DFT results

| compound | space group | lab value | theory | remark | net moment [μB/atom] |
|---|---|---|---|---|---|
| trigonal LiLuO$_{2}$ | P3m1, no. 156 | - | r²SCANh | - | 0.00 |
| tetragonal Ba$_{2}$SrHf$_{2}$O$_{7}$ | I4/mmm, no. 139 | - | r²SCANh | - | 0.00 |
| trigonal Ba$_{2}$H$_{2}$O | P$\bar{3}$m1, no. 164 | - | r²SCAN+rVV10 | - | 0.00 |
| tetragonal Sr₂ZnIrO₆ | I4/m, tetragonal | - | DFT-r2SCAN | - | 0.00 |
| triclinic Tl$_{2}$AgBSe$_{4}$ | P$\bar{1}$, no. 2 | - | r²SCAN+rVV10 | - | 0.00 |
| palmierite-type Sr$_{3}$V$_{2}$O$_{8}$ | - | - | r²SCANh | - | 0.00 |
| rhombohedral MgCr$_{2}$VO$_{6}$ | R3, no. 146 | - | DFT-PBE | - | 0.10 |
| NaAgS | Cmcm | - | r²SCAN+rVV10 | - | 0.00 |
| Heusler Co$_{2}$TiAl | - | saturation moment per atom 0.177 μB (L2_1) | DFT-PBE | - | 0.25 |
| rhombohedral Li$_{3}$PdNb$_{2}$O$_{4}$ | R$\bar{3}$m, no. 166 | - | DFT-r2SCAN | - | 0.00 |
| monoclinic KBSe$_{3}$ | Cc, no. 9 | - | r²SCAN+rVV10 | - | 0.00 |
| cubic LiScIr$_{2}$H$_{6}$ | Fm$\bar{3}$m, no. 225 | - | DFT-r2SCAN | - | 0.00 |
| EuMgGe | Pnma | - | DFT-r2SCAN | - | 2.33 |
| rhombohedral NaZnScF$_{6}$ | R3, no. 146 | - | DFT-r2SCAN | - | 0.00 |
| hexagonal K$_{5}$AuP$_{2}$ | P6$_{3}$/mmc, no. 194 | - | r²SCAN+rVV10 | - | 0.00 |
| rhombohedral La$_{2}$TeI$_{2}$ | R$\bar{3}$m, no. 166 | - | r²SCAN+rVV10 | - | 0.00 |
| NiMnV2O6 | P1 | - | r²SCAN+U | - | 0.00 |
| Mn2GeO6 | P42/mnm | - | r²SCAN+U | - | 0.00 |
| monoclinic ReNF | P2$_{1}$/c, no. 14 | - | DFT-r2SCAN | - | 0.00 |
| orthorhombic Li$_{2}$La$_{2}$Ge$_{3}$ | Cmcm, no. 63 | - | DFT-r2SCAN | - | 0.00 |
| monoclinic Cu$_{2}$(CO$_{3}$)Br$_{2}$ | P2/c, no. 13 | - | r²SCAN+rVV10 | - | 0.00 |
| trigonal Rb$_{2}$OsF$_{6}$ | P$\bar{3}$m1, no. 164 | - | r²SCAN+rVV10 | - | 0.00 |
| SrLu2O4 | Cmcm | - | DFT-r2SCAN | - | 0.00 |
| hexagonal NaPuF$_{4}$ | P$\bar{6}$, no. 174 | - | DFT-r2SCAN | the magnetic order is undecided | 0.28 |